Simulation summary

Compound	Symmetry	Case	Functional	Remark	Result
GeSe2 glass	-	one Kr atom, min.-energy site, 1 cell, d(center–nearest atom) = 3.33 Å in pristine glass, min. contact d(Kr···Se) = 3.52 Å	r2SCAN on r2SCAN+rVV10 geometries	not checked against measurements; a learned potential made the glass	gas insertion energy E_ins (w.r.t. the free gas, negative for binding) 0.11 eV
OsAl	Pm-3m	La on Al's site	RPBE on r2SCAN geometries	not checked against measurements	dissolution energy of La with elemental bulk La and Al as reference states 3.84 eV
niobium carbide	Fm-3m, No. 225	K at the Nb position (K_Nb)	PBEsol on r2SCAN geometries	not checked against measurements; the ideal crystal is unstable in this method; may not be converged with the cell's size	dissolution energy of K with elemental bulk K and Nb as reference states 7.27 eV
hafnium carbide	Fm-3m, No. 225	Zn interstitial (Zn_i)	r²SCAN	not checked against measurements	E_sol(Zn) vs. bulk Zn 6.27 eV
ditungsten carbide	P-31m, No. 162	Hf at the W position (Hf_W), chemical-potential range limited by precipitation of the pure elements or by vacancies forming spontaneously, without other compounds as competing phases	RPBE on r2SCAN geometries	not checked against measurements	Hf impurity formation energy in the W-rich limit, referenced to bulk Hf -1.35 eV; Hf impurity formation energy in the C-rich limit, referenced to bulk Hf -1.40 eV
GeS2 glass	-	one N2 molecule, min.-energy site, 1 cell, d(center–nearest atom) = 3.3 Å in pristine glass, min. contact d(N···Ge) = 2.98 Å	PBE0-D3(BJ) on r2SCAN+rVV10 geometries	not checked against measurements; a learned potential made the glass	gas insertion energy E_ins (w.r.t. the free gas, negative for binding) -0.18 eV
osmium	P63/mmc, No. 194	substitutional Fe dopant (Fe_Os)	r²SCAN	not checked against measurements	E_sol(Fe) vs. bulk Fe 0.54 eV
additional molybdenum atom in the amorphous SrTiO3 matrix	-	net charge +5, Fermi energy at midgap, cell average over ground-state sites	r2SCAN+rVV10 on r2SCAN geometries	not checked against measurements; a learned potential made the glass	E_sol vs. bulk Mo -0.81 eV; E_sol (ref. free Mo atom) -6.80 eV
MgSiO3 glass	-	one Kr atom, min.-energy site, 1 cell, d(center–nearest atom) = 2.69 Å in pristine glass, min. contact d(Kr···O) = 2.85 Å	r2SCAN+rVV10	not checked against measurements; a learned potential made the glass; bonds of the glass change; counted from a lower form of the glass	gas insertion energy E_ins (w.r.t. the free gas, negative for binding) 0.01 eV; solution-energy zero-point correction ΔE_ZPE 0.01 eV
tungsten	Im-3m, No. 229	substitutional Sb dopant (Sb_W)	RPBE on r2SCAN geometries	not checked against measurements	E_sol(Sb) vs. bulk Sb 2.13 eV
extra rhodium atom in amorphous SiOₓ where x = 1.5	-	net charge -1, Fermi energy at midgap, cell average over ground-state sites	r²SCAN	not checked against measurements; the glass is a bond-switching model	E_sol vs. bulk Rh 1.39 eV; E_sol (ref. free Rh atom) -4.01 eV
rhodium silicide	Pnma, No. 62	Be at the Rh position (Be_Rh)	r²SCAN	not checked against measurements	dissolution energy of Be with elemental bulk Be and Rh as reference states 2.29 eV
titanium disilicide	Cmcm, No. 63	Be at the Si position (Be_Si), lowest-energy inequivalent site	optB86b-vdW on r2SCAN geometries	not checked against measurements	dissolution energy of Be with elemental bulk Be and Si as reference states -0.01 eV
additional ruthenium atom in the amorphous GeSe matrix	-	net charge -1, Fermi energy at midgap, cell average over ground-state sites	DD-PBE0 on r2SCAN geometries	not checked against measurements; a learned potential made the glass; charge or spin leaves the guest in some cells; an electronic state is unsure	E_sol (ref. free Ru atom) -6.42 eV
Ti2CN	I41/amd, No. 141	Mg at the Ti position (Mg_Ti), ordered alloy	RPBE on r2SCAN geometries	not checked against measurements	dissolution energy of Mg with elemental bulk Mg and Ti as reference states 2.53 eV
tantalum nitride Ta5N6	P63/mcm, No. 193	vanadium interstitial	optB86b-vdW on r2SCAN geometries	not checked against measurements	E_sol(V) vs. bulk V 0.95 eV
molybdenum disilicide	I4/mmm, No. 139	Rh at the Mo position (Rh_Mo)	r²SCAN	not checked against measurements; may not be converged with the cell's size	dissolution energy of Rh with elemental bulk Rh and Mo as reference states 1.14 eV
amorphous GeO2	-	one N2 molecule, at one cell's lowest site, centred 2.89 Å from the nearest atom of the undisturbed glass, closest contact N to O 2.94 Å	PBE0-D3(BJ) on r2SCAN+rVV10 geometries	not checked against measurements; a learned potential made the glass	gas insertion energy E_ins (w.r.t. the free gas, negative for binding) -0.21 eV
tantalum carbide	Fm-3m, No. 225	Fe at the C position (Fe_C)	optB86b-vdW on r2SCAN geometries	not checked against measurements	dissolution energy of Fe with bulk Fe and diamond as reference states 3.69 eV
additional cobalt atom in the amorphous Ta3N5 matrix	-	net charge +3, Fermi energy at midgap, cell average over ground-state sites	DD-PBE0 on r2SCAN geometries	not checked against measurements; a learned potential made the glass; an electronic state is unsure; the glass settled further in some cells	E_sol (ref. free Co atom) -5.07 eV
dinickel silicide	Pnma, No. 62	Sb at the Si position (Sb_Si), chemical-potential range limited by precipitation of the pure elements or by vacancies forming spontaneously, without other compounds as competing phases	optB86b-vdW on r2SCAN geometries	not checked against measurements	Sb impurity formation energy in the Ni-rich limit, referenced to bulk Sb 0.44 eV; Sb impurity formation energy in the Si-rich limit, referenced to bulk Sb 2.05 eV
tantalum nitride Ta4N5	I4/m, No. 87	Pt at the Ta position (Pt_Ta), chemical-potential range limited by precipitation of the pure elements or by vacancies forming spontaneously, without other compounds as competing phases	optB86b-vdW on r2SCAN geometries	not checked against measurements	Pt impurity formation energy in the Ta-rich limit, referenced to bulk Pt 5.54 eV; Pt impurity formation energy in the N-rich limit, referenced to bulk Pt 2.98 eV
zirconium nitride	Fm-3m, No. 225	Nb interstitial (Nb_i)	optB86b-vdW on r2SCAN geometries	not checked against measurements	E_sol(Nb) vs. bulk Nb 10.12 eV
trimolybdenum silicide	Pm-3n, No. 223	Zn at the Mo position (Zn_Mo), chemical-potential range limited by precipitation of the pure elements or by vacancies forming spontaneously, without other compounds as competing phases	optB86b-vdW on r2SCAN geometries	not checked against measurements	Zn impurity formation energy in the Mo-rich limit, referenced to bulk Zn 1.89 eV; Zn impurity formation energy in the Si-rich limit, referenced to bulk Zn 1.48 eV